- MoOF2 [C2, No. 5]: r2SCAN+U largest atomic moment 1.57 μB, magnetisation 0.24 T